Computed values

With r²SCAN, we obtain for Ga₄Sc₃Y (P4/mmm) (remark: metallic, and in good metals electrons carry most of the heat) a B/G ratio of 2.27, a speed of sound (longitudinal) of 4.85 km s⁻¹, a speed of sound (transverse waves) of 2.56 km s⁻¹, a v_m of 2.86 km s⁻¹, a Debye temperature of 316 K and a minimum lattice thermal conductivity κ_min of 0.76 W m⁻¹ K⁻¹.
Calculations on GePd₅ (C2/m) with r²SCAN (remark: metallic, and in good metals electrons carry most of the heat) yield a B/G ratio of 4.34, a speed of sound (longitudinal) of 4.46 km s⁻¹, a speed of sound (transverse waves) of 1.87 km s⁻¹, a v_m of 2.12 km s⁻¹, a Debye temperature of 256 K and a minimum lattice thermal conductivity κ_min of 0.75 W m⁻¹ K⁻¹.
With r2SCAN+U, we obtain for Fe₅O₂₄P₆Sn (R3) a B/G ratio of 3.17, a speed of sound (longitudinal) of 7.56 km s⁻¹, a speed of sound (transverse waves) of 3.56 km s⁻¹, a v_m of 4.01 km s⁻¹, a Debye temperature of 519 K and a minimum lattice thermal conductivity κ_min of 1.5 W m⁻¹ K⁻¹.
Calculations on TiW (Pmmn) with r²SCAN (remark: metallic, and in good metals electrons carry most of the heat) yield a B/G ratio of 2.52, a speed of sound (longitudinal) of 4.93 km s⁻¹, a speed of sound (transverse waves) of 2.51 km s⁻¹, a v_m of 2.81 km s⁻¹, a Debye temperature of 331 K and a minimum lattice thermal conductivity κ_min of 0.86 W m⁻¹ K⁻¹.